Calculated properties

Sc3 Zr1 [No. 221] by SOGGA => frequency of the lowest Γ-point optical mode (negative values denote imaginary frequencies) 144.4 cm⁻¹
ordered Cd0.75Mg0.25S0.75Se0.25 [No. 160] by r2SCAN meta-GGA => frequency of the lowest Γ-point optical mode (negative values denote imaginary frequencies) 50.89 cm⁻¹, orientation-averaged phonon thermal conductivity at room temperature 7.062 W/m·K, lattice thermal conductivity κ_⊥ (normal to c) at room temperature 6.723 W/m·K, c-axis lattice thermal conductivity at room temperature 7.740 W/m·K, average κ_L at room temperature (isotopically pure) 7.269 W/m·K
Al3 Cu1 Ti4 [No. 123] by MACE-MPA-0 (machine-learned potential) => frequency of the lowest Γ-point optical mode (negative values denote imaginary frequencies) 94.72 cm⁻¹
Cs1 Rb1 Se1 Zn1 [No. 216] by r2SCAN meta-GGA (remark: doubtful: two programs disagree under PBEsol) => frequency of the lowest Γ-point optical mode (negative values denote imaginary frequencies) 47.64 cm⁻¹
Br2 F1 Tl3 [No. 71] by GGA-PBEsol => frequency of the lowest Γ-point optical mode (negative values denote imaginary frequencies) -107.9 cm⁻¹, mean high-frequency relative permittivity 5.489, long-wavelength refractive index n_∞ averaged over polarisation directions 2.343
Al2 Ru1 Ti1 [No. 225] by GGA-PBEsol => frequency of the lowest Γ-point optical mode (negative values denote imaginary frequencies) 145.1 cm⁻¹
ordered In0.5Ga0.5N [No. 160] by PET-OMat-S (machine-learned potential) => frequency of the lowest Γ-point optical mode (negative values denote imaginary frequencies) 65.25 cm⁻¹
TiPtAg [I4mm] by HISS => frequency of the lowest Γ-point optical mode (negative values denote imaginary frequencies) 132.9 cm⁻¹